DFT results

- SrIrIn2Ga2 (No. 51), (001) surface plane, 21.8 Å thick film: BEEF-vdW calculated energy band gap 0.00 eV
- SrZnSi (No. 194), C_i (q = 0), pure-element reservoirs, 24-atom supercell: DFT-HSE06 (remark: doubtful: it includes the strain energy of another functional's geometry) energy of formation 2.98 eV